Computed values

- monoclinic Bi<sub>5</sub>SbTe<sub>9</sub> (Cm, #8), neutral Bi-on-Te antisite defect (Bi<sub>Te</sub>) (site 3 of 6), 30-atom cell: PBE (remark: doubtful) net spin magnetisation per cell 0.474 μB, largest atomic spin magnetic moment 0.040 μB
- tetragonal BiOBr (P4/nmm), neutral Br vacancy, 24-atom cell: r²SCAN+D4 (remark: doubtful: the moment doesn't fit the electron count, so bands are partly filled on this k-mesh) net spin magnetisation per cell 0.758 μB, largest atomic spin magnetic moment 0.068 μB
- triclinic InAlAs<sub>2</sub> (P1, #1), neutral vacant In site (Va<sub>In</sub>) (site 2 of 3), 24-atom cell: PBEsol (remark: doubtful) net spin magnetisation per cell 0.093 μB, largest atomic spin magnetic moment 0.023 μB
- Co4GeSi3 (R3), Pt substituting for Co (next to 6 Co, 1 Ge and 6 Si), 12.5% Pt: PBEsol (remark: doubtful) net spin magnetisation per cell 0.188 μB, largest atomic spin magnetic moment 0.029 μB
- monoclinic YScTa<sub>2</sub>O<sub>8</sub> (P2, #3), W incorporated on the Ta sublattice (W<sub>Ta</sub>) (site 1 of 2), 1 in 4: TPSS net spin magnetisation per cell 1 μB, largest atomic spin magnetic moment 0.744 μB
- wurtzite AlN (P63mc), C substituting for N, 2.78% C: PBEsol net spin magnetisation per cell 1 μB, largest atomic spin magnetic moment 0.321 μB
- monoclinic Mg<sub>2</sub>GeSiN<sub>4</sub> (Pc, #7), Bi incorporated on the Si sublattice (Bi<sub>Si</sub>), 1 in 4: PBE net spin magnetisation per cell 1 μB, largest atomic spin magnetic moment 0.208 μB
- hexagonal Ge<sub>5</sub>Si (P6<sub>3</sub>mc, #186), Mn incorporated on the Si sublattice (Mn<sub>Si</sub>), 1 in 6: MS2 (remark: doubtful: the moment doesn't fit the electron count, so bands are partly filled on this k-mesh) net spin magnetisation per cell 3.249 μB, largest atomic spin magnetic moment 3.460 μB
- trigonal HfSiC<sub>2</sub> (P3m1, #156), P incorporated on the C sublattice (P<sub>C</sub>) (next to 1 Hf and 3 Si), 8.33% P: SCAN (remark: doubtful: the moment doesn't fit the electron count, so bands are partly filled on this k-mesh) net spin magnetisation per cell 0.562 μB, largest atomic spin magnetic moment 0.084 μB
- tetragonal Cu<sub>2</sub>ZnGeTe<sub>4</sub> (I-4, #82), neutral Ge-on-Zn antisite defect (Ge<sub>Zn</sub>), under +0.8% of biaxial strain in the (001) plane, 40-atom cell: r²SCAN (remark: doubtful: the moment doesn't fit the electron count, so bands are partly filled on this k-mesh) net spin magnetisation per cell 0.877 μB, largest atomic spin magnetic moment 0.080 μB
- orthorhombic SnSi<sub>3</sub>O<sub>8</sub> (Immm, #71), neutral vacant Si site (Va<sub>Si</sub>) (site 1 of 2), 36-atom cell: r²SCAN net spin magnetisation per cell 3.998 μB, largest atomic spin magnetic moment 0.534 μB
- rhombohedral Zn<sub>5</sub>S<sub>4</sub>Se (R3m, #160), Cl incorporated on the S sublattice (Cl<sub>S</sub>) (site 2 of 4), 25% Cl: r²SCAN (remark: doubtful) net spin magnetisation per cell 0.158 μB, largest atomic spin magnetic moment 0.047 μB
- tetragonal thallium tetrafluoroaluminate (TlAlF<sub>4</sub>) (I4/mcm, #140), Zn incorporated on the Al sublattice (Zn<sub>Al</sub>), 1 in 4: LDA (remark: doubtful) net spin magnetisation per cell 0.000 μB, largest atomic spin magnetic moment 0.000 μB
- cubic zirconium silicate (ZrSiO<sub>4</sub>) (F-43m, #216), B incorporated on the Si sublattice (B<sub>Si</sub>), 1 in 4: LDA net spin magnetisation per cell 1 μB, largest atomic spin magnetic moment 0.224 μB
- LiNbF6 (R-3), neutral Cu interstitial, under -2% of biaxial strain in the (0001) plane ({111} on the underlying cubic axes), 32-atom cell: PW91 net spin magnetisation per cell 1 μB, largest atomic spin magnetic moment 0.212 μB
- cubic germanium nitride (Ge<sub>3</sub>N<sub>4</sub>) (I-43d, #220), neutral vacant N site (Va<sub>N</sub>), 28-atom cell: PBE0 (remark: doubtful) net spin magnetisation per cell 0.250 μB, largest atomic spin magnetic moment 0.031 μB
- monoclinic NbVO<sub>5</sub> (Cc, #9), neutral Cu interstitial defect (Cu<sub>i</sub>), 28-atom cell: PBEsol net spin magnetisation per cell 1 μB, largest atomic spin magnetic moment 0.417 μB
- monoclinic SnGe<sub>2</sub>N<sub>4</sub> (Cc, #9), Fe incorporated on the Ge sublattice (Fe<sub>Ge</sub>) (site 2 of 2), 12.5% Fe: r²SCAN net spin magnetisation per cell 4 μB, largest atomic spin magnetic moment 3.731 μB
- trigonal Al<sub>4</sub>Se<sub>3</sub>S (P3m1, #156), Cd incorporated on the Al sublattice (Cd<sub>Al</sub>) (site 3 of 4), 1 in 16: PBE+D3(BJ) (remark: doubtful: the moment doesn't fit the electron count, so bands are partly filled on this k-mesh) net spin magnetisation per cell 0.556 μB, largest atomic spin magnetic moment 0.020 μB
- Al6P5N (P31m), neutral N interstitial, 36-atom cell: PBEsol net spin magnetisation per cell 1 μB, largest atomic spin magnetic moment 0.247 μB
- rhombohedral PdAu (R-3m, #166), Ni incorporated on the Pd sublattice (Ni<sub>Pd</sub>), under +1% of biaxial strain in the (0001) plane ({111} on the underlying cubic axes), 1 in 16: PBEsol net spin magnetisation per cell 0.844 μB, largest atomic spin magnetic moment 0.565 μB
- cristobalite-type boron phosphate (I-4, #82), neutral vacant B site (Va<sub>B</sub>), 30-atom cell: SCAN net spin magnetisation per cell 3 μB, largest atomic spin magnetic moment 0.539 μB
- TaNbO5 (Pm), neutral Ta interstitial, 28-atom cell: PBE (remark: doubtful: the moment doesn't fit the electron count, so bands are partly filled on this k-mesh) net spin magnetisation per cell 0.852 μB, largest atomic spin magnetic moment 0.143 μB
- C15 TaCo<sub>2</sub> (Fd-3m, #227), Zr incorporated on the Ta sublattice (Zr<sub>Ta</sub>), 1 in 8: LDA (remark: doubtful) net spin magnetisation per cell 0.024 μB